{"compound": "hydroxylated α-Al2O3(0001), with 15.3 bridging OH per nm²", "system": "surface O atom (bonded to 2 Al, and to Ga of the adsorbate; accepting an H bond from O; level with the adsorbate-free surface's top heavy atom) beside the adsorbed product of the step O-H* + GaEt3 → O-GaEt2* + C2H6, coverage 0.73 per nm²", "method": "r2SCAN on r2SCAN+rVV10 geometries", "remark": "the product may have lower forms", "ground-state QTAIM charge of O [e]": -1.51, "Bader atomic charge q(O) in the core-hole final state, hole charge counted [e]": -0.88}
{"compound": "OH-terminated amorphous HfO2 (6.7 OH nm⁻²)", "system": "O atom (bonded to Mo, and to Hf of the surface) of intact adsorbed MoO2Cl2, surface concentration Γ = 0.84 nm⁻²", "method": "r2SCAN on r2SCAN+rVV10 geometries", "remark": "one small patch, and a learned potential made the glass", "ground-state QTAIM charge of O [e]": -0.93, "Bader atomic charge q(O) in the core-hole final state, hole charge counted [e]": -0.63, "Bader electrons gained by the adsorbate upon core-hole creation (overestimates the charge transfer)": 0.26}
{"compound": "silylated SiO2 (α-cristobalite, (101) face) with 2.4 –OSi(CH₃)₃ and 2.4 residual OH per nm²", "system": "O atom (in O3; bonded to O, and to Si of the surface) of reacted O3 (turned into CH3O3 (with CH3 from the slab, on Si)), surface concentration Γ = 0.61 nm⁻²", "method": "r2SCAN on r2SCAN+rVV10 geometries", "remark": "one of several forms of this termination; other products may be lower; less sure, as electrons probably drifted into a level that the hole pulls down", "Bader atomic charge q(O) in the core-hole final state, hole charge counted [e]": -0.47, "Bader electrons gained by the adsorbate upon core-hole creation (overestimates the charge transfer)": 0.31}